Within GGA-PBE, PbSiGe2 [R3m, #160] is found to have a D(E) averaged from about 0.2 eV below to about 0.2 eV above E_F of 0.136 states/eV per atom.
Mg4Hg2Se3Te3 [P3m1, #156] was studied in GGA-PBEsol, where its formation energy from the elements equals -0.72 eV atom⁻¹.